Computed values

Zn substituting for Ti at the (131) twin boundary in C54 TiSi2, one solute atom per 0.73 nm², with a the shortest axis and c the longest by DFT-r2SCAN (remark: not checked against measurements) → segregation energy from a substitutional site in bulk TiSi2 (negative if bound) (most stable site) -0.67 eV